Calculated properties

Calculations on a polar o-phase (Pca21) ZrO2 (010) film with 8 layers of metal ions and vacuum on both sides (polar axis along c, clean surfaces) with one-shot HSE06 on r2SCAN+rVV10 orbitals and geometries (remark: this method missed its lab check; the k-mesh can miss a band edge) yield an ionisation potential from the bulk valence band maximum averaged over the two faces of 8.35 eV.

With one-shot HSE06 on r2SCAN+rVV10 orbitals and geometries, we obtain for a polar o-phase (Pca21) Hf0.5Zr0.5O2 (001) film with 6 layers of metal ions and vacuum on both sides (polar axis c, Hf and Zr in alternate planes, 1×2 cell, with 2 × (OH⁻ added on the positive face and H⁺ added on the negative face), doped with 1 Si for Hf per 53 Å² cell, dopants in the outermost cation layer at the polarization's negative face) (remark: not checked against measurements; includes a lasting rearrangement of the host; sensitive to the arrangement of H; the k-mesh can miss a band edge) an ionization energy I at the face with positive polarization charge of 7.54 eV, a VBM depth below the vacuum level of the negative polar face of 7.92 eV, an EA of the positively polarized surface of 2.19 eV, a χ (P⁻ surface) of 2.57 eV and a calculated energy band gap (counting any surface states) of 5.35 eV.

Calculations on a polar o-phase (Pca21) Hf0.5Zr0.5O2 (001) film with 5 layers of metal ions and vacuum on both sides (alternately stacked Hf and Zr planes, polar direction parallel to c, bare faces designated by the polarization of the bulk-truncated slab) with one-shot HSE06 on r2SCAN+rVV10 orbitals and geometries (remark: not checked against measurements; the film left that phase as it relaxed, and what it became depends on the search; the k-mesh can miss a band edge) yield an ionization energy I at the face with positive polarization charge of 8.14 eV, a VBM depth below the vacuum level of the negative polar face of 8.09 eV, an EA of the positively polarized surface of 2.83 eV, a χ (P⁻ surface) of 2.79 eV and a calculated energy band gap (counting any surface states) of 5.31 eV.

With one-shot HSE06 on r2SCAN+rVV10 orbitals and geometries, we obtain for a vacuum-separated HfO2 (001) slab containing 2 cation layers and constructed from the monoclinic structure (space group P21/c) (clean surface) (remark: this method missed its lab check; it may have no barrier to the lower form; only metastable; the k-mesh can miss a band edge) a bulk-referenced ionization potential on the side with the higher vacuum level of 8.17 eV and a depth of the bulk valence band maximum below the lower of the two surface vacuum levels of 8.15 eV.

Calculations on a free-standing (101) film of 3 cation layers cut from anatase (I41/amd) TiO2 (bare) with HSE06 on r2SCAN+rVV10 geometries (remark: this method missed its lab check; the k-mesh can miss a band edge) yield an ionisation potential from the bulk valence band maximum averaged over the two faces of 8.50 eV.